- F-covered AlN(0001) (3 F per 4 topmost Al), C atom (in C2H5Zn; bonded to 3 H and C) of reacted ZnEt2 (split into C2H5Zn (on F) and C2H5 (on Al)), coverage 1.00 per nm²: r2SCAN ΔSCF on r2SCAN+rVV10 geometries (remark: its lab check passed, but had no case like this; the slab has an unscreened polarization field; the slab's own field lowers the top's lines by roughly 0.55 eV against the substrate's; other products may be lower) binding energy E<sub>b</sub> of the carbon 1s level with respect to the vacuum level of the surface without adsorbates (calibrated to one measured line) 289.41 eV
- amorphous indium gallium zinc oxide with an atomic ratio of In:Ga:Zn = 1:3:6, O atom (bonded to 1 Ga and 3 Zn; 3.62 Å from the defect) at an O vacancy holding one H (charge -1; as H on metal; the missing O was bonded to 1 In, 1 Ga and 2 Zn; nearest metals Zn at 1.6 Å, Zn at 1.8 Å, Ga at 2.2 Å, In at 2.3 Å and Zn at 2.6 Å): r²SCAN (remark: not checked against measurements; a learned potential made the glass; it may ionize in a larger cell; metals trap two of the electrons, and in HSE06 such forms are almost never as stable as charge +1; without the cell's charged background, about 0.2 eV higher per unit of positive charge; with the core hole its sign may differ) initial-state oxygen 1s core-electron binding energy minus its mean value in the film without defects 0.48 eV, defect-induced initial-state shift in the O 1s binding energy of the same atom -0.08 eV
- pair of neutral Re and Os atoms in vacuum, lowest electronic state found: scalar-relativistic r2SCAN ΔE from the lowest to the next-lowest electronic configuration found at R = 1 Å 0.05 eV, ΔE from the lowest to the next-lowest electronic configuration found at R = 1.1 Å 0.03 eV, ΔE from the lowest to the next-lowest electronic configuration found at R = 1.2 Å 0.01 eV, ΔE from the lowest to the next-lowest electronic configuration found at R = 1.3 Å 0.52 eV, ΔE from the lowest to the next-lowest electronic configuration found at R = 1.4 Å 0.71 eV, ΔE from the lowest to the next-lowest electronic configuration found at R = 1.5 Å 0.77 eV
- Al2 Au1 (Fm-3m), germanium diffusing by the vacancy mechanism, on Al's site, paired with a vacancy of Al: RPBE on r2SCAN geometries (remark: not checked against measurements; activation energies built on it missed their lab check) activation energy for migration in three dimensions 0.89 eV, energy of the highest solute–vacancy exchange transition state above the lowest-energy solute–vacancy pair 0.86 eV
- one Ag adatom on the Cu(100) surface biaxially compressed by 3%: RPBE (remark: the same calculation in r2SCAN+rVV10 missed its lab check on metal adatoms) adsorption energy relative to the free atom (negative = bound) -1.918 eV
- In-Ga-O in the amorphous phase (In:Ga at. ratio 1:5), O atom (neighbours Ga at 1.88 Å (which has 5 O), Ga at 1.90 Å (5 O), Ga at 1.97 Å (4 O); 2.43 Å from the defect) at interstitial H (charge -1; as H on metal; nearest metals Ga at 1.6 Å, Ga at 1.7 Å, Ga at 2.7 Å, Ga at 3.1 Å and Ga at 3.1 Å): HSE06 ΔSCF on r2SCAN geometries (remark: not checked against measurements; a learned potential made the glass; usually not the lowest form at this charge; without the cell's charged background, about 0.2 eV higher per unit of positive charge) core-electron binding energy shift ΔCEBE of O 1s from the O mean in the defect-free film -0.01 eV
- amorphous ZrSiO<sub>4</sub> network, one triplet O2 molecule, at one cell's lowest site, centred 2.43 Å from the nearest atom of the undisturbed glass, closest contact O to O 2.44 Å: r2SCAN on r2SCAN+rVV10 geometries (remark: not checked against measurements; a learned potential made the glass; the search can miss sites where the gas takes an electron or reacts) ΔE<sub>sol</sub> (free gas → dissolved state, negative if exothermic) 0.45 eV
- Co (Fm-3m), step running along the [010] direction on the (100) facet, unreconstructed, one layer high, from the vicinal (301) surface with terraces 5.2 Å wide, for the Co atom with 11 neighbours within 2.94 Å: GGA-PBEsol outward displacement from the bulk position normal to the vicinal surface 0.03 angstrom, average change from bulk in the lengths of bonds to neighboring atoms -0.8 %, centre of gravity of the occupied d states referenced to the Fermi energy -2.33 eV, on-site magnetic moment m 1.65 μB
- In-Zn-O in the amorphous phase (In:Zn at. ratio 2:1), In atom (bonded to 6 O at 2.14 to 2.28 Å) (the higher in coupling of 2 such), defect-free, quenched sample 6: HSE06 on r2SCAN geometries (remark: such values missed their lab check, which had only other elements; a learned potential made the glass) quadrupole coupling constant C_Q of ¹¹⁵In 199 MHz
- (0001) surface of GaN with an Cl : top-Ga ratio of 3 : 4, etch step *GaCl + *N + HF(g) + HF(g) → *GaCl-F + *N-H + HF(g), where F is shared with Ga and Ga (HF splitting its H-F bond over GaCl and N, with a second HF as the proton's relay), at a site where one N atom starts bonded to Ga at 1.93, Ga at 1.94, Ga at 1.95, Ga at 1.98 Å, 1.05 nm² cell: HSE06-D3(BJ)//r2SCAN+rVV10 (remark: not checked against measurements; a higher saddle may lie on the way; other bonds change too; the polar slab has an unscreened field; the saddle covers only a later part of the step) activation energy from the adsorbed state 1.88 eV, ΔE<sub>TS</sub> (relative to the separated reactants) 0.99 eV, overall energy barrier, desorption included (largest energy rise from any state to any later state) 1.88 eV
- amorphous GeSe<sub>2</sub> network, reaction Se-Se + H2S → Se-SH + H-Se of one molecule with one Se-Se bond, at one 2.34 Å bond picked for a low transition state and for a low product, with the attacked Se bonded to 1 Se and 1 Ge, and the leaving Se to 1 Se and 1 Ge at an angle of 101° to the bond: r2SCAN+rVV10 (remark: a learned potential made the glass; other bonds change too; a higher saddle may lie on the way; counted from a lower form of the glass) transition-state ΔZPE with respect to the free molecule and the bare glass 0.03 eV
- a free-standing (011) film of 5 cation layers cut from polar orthorhombic (Pmn21) HfO2, indexed on a 3.4 × 5.1 × 3.8 Å cell, at -3% biaxial strain, bare, faces named by its polarization as cut: r2SCAN+rVV10 (remark: not checked against measurements; the film left that phase as it relaxed, and what it became depends on the search) surface excess energy per unit area, averaged over both sides and referenced to the equally strained crystal 1.098 J m⁻², formation energy from unstrained monoclinic (P21/c) bulk 472.8 meV per cation, difference in vacuum energy level, positively poled face minus negatively poled face 0.00 eV